1. Sn2P2IBr (Cm): rev-vdW-DF2 (remark: doubtful: it includes the strain energy of another functional's geometry) alloy formation enthalpy from the Cm parent compounds SnPI and SnPBr -1.024 meV/atom